When the (11-20) surface of SrNiCuSi [R3m] (6.1 Å film) is calculated with DFT (LDA) (remark: doubtful: it includes the strain energy of another functional's geometry), the surface energy is 1.62 J/m^2.
We ran PET-OMat-S (machine-learned potential) on a (11-20) slab of Al2Cr3WC2 [No. 156] (film thickness 7.2 Å) and found that its surface energy is 2.53 J/m^2.
We ran r2SCAN+SOC on the (100) surface of SrPd2InSi [P4/nmm] (8.7 Å film) and found that its surface energy is 0.94 J/m^2.
When a (100) slab of AgNiLaSi2 [No. 129] (film thickness 6.3 Å) is calculated with HISS (remark: doubtful: it includes the strain energy of another functional's geometry), the surface energy is 1.54 J/m^2.
We ran DFT (r2SCAN) on the (101) surface of ScMn2Ga4 [I4/mmm] (7.9 Å film) and found that its surface energy is 1.08 J/m^2.
We ran MACE-MPA-0 (machine-learned potential) on the (110) surface of K3ReH6 [Fm-3m] (6.0 Å film) and found that its surface energy is 0.27 J/m^2.
We ran hybrid DFT (HSE06) on a (001) slab of HfB [No. 63] (film thickness 6.4 Å) (remark: doubtful: it includes the strain energy of another functional's geometry) and found that its surface energy is 2.86 J/m^2.
We ran hybrid DFT (HSE06) on a (10-11) slab of Sc6TeO12 [No. 148] (film thickness 11.8 Å) and found that its surface energy is 1.45 J/m^2.
We ran hybrid DFT (HSE06) on a (100) slab of Rb3O4F [No. 139] (film thickness 10.1 Å) (remark: doubtful: it includes the strain energy of another functional's geometry) and found that its surface energy is 0.13 J/m^2.
When a (010) slab of AgNiSe3 [No. 12] (film thickness 11.6 Å) is calculated with BEEF-vdW (remark: doubtful: it includes the strain energy of another functional's geometry), the surface energy is 0.69 J/m^2.
We ran BEEF-vdW on the (010) surface of Au7Ag5 [C2/m] (13.0 Å film) (remark: doubtful: it includes the strain energy of another functional's geometry) and found that its surface energy is 0.89 J/m^2.
When a (11-20) slab of Ni2Y2Te [No. 187] (film thickness 4.0 Å) is calculated with SevenNet-0 (machine-learned potential), the surface energy is 0.84 J/m^2.
When the (010) surface of NiGeP3 [Cc] (5.3 Å film) is calculated with DFT (r2SCAN), the surface energy is 0.96 J/m^2.
We ran DFT (PBEsol) on a (010) slab of CdPbOCl2 [No. 14] (film thickness 12.1 Å) and found that its surface energy is 0.18 J/m^2.
We ran DFT (r2SCAN) on a (010) slab of Cu2Ca3O5 [No. 71] (film thickness 7.6 Å) and found that its surface energy is 1.27 J/m^2.
When the (001) surface of CaNi4Si6 [I-42m] (4.2 Å film) is calculated with hybrid DFT (HSE06) (remark: doubtful: it includes the strain energy of another functional's geometry), the surface energy is 1.57 J/m^2.
When a (10-10) slab of Pt3Ba [No. 166] (film thickness 7.9 Å) is calculated with PET-OMat-S (machine-learned potential), the surface energy is 1.28 J/m^2.
We ran hybrid DFT (HSE06) on a (110) slab of MoW2Ge2Si4 [No. 107] (film thickness 4.6 Å) (remark: doubtful: it includes the strain energy of another functional's geometry) and found that its surface energy is 2.31 J/m^2.
We ran optPBE-vdW on a (010) slab of Pb3SSe2 [No. 11] (film thickness 8.5 Å) and found that its surface energy is 0.41 J/m^2.
We ran hybrid DFT (HSE06) on a (100) slab of HgPb2S3 [No. 12] (film thickness 12.0 Å) and found that its surface energy is 0.21 J/m^2.
We ran DFT (PBEsol) on a (100) slab of InCo2U2 [No. 127] (film thickness 7.3 Å) and found that its surface energy is 1.91 J/m^2.
We ran DFT (LDA) on a (010) slab of Al3InAs3Sb [No. 8] (film thickness 10.4 Å) (remark: doubtful: it includes the strain energy of another functional's geometry) and found that its surface energy is 0.76 J/m^2.
When a (100) slab of Pd2NpGe2 [No. 139] (film thickness 4.1 Å) is calculated with DFT (PBEsol), the surface energy is 1.41 J/m^2.
We ran DFT (PBEsol) on the (100) surface of Ni2AuZn [I-4m2] (7.5 Å film) and found that its surface energy is 1.86 J/m^2.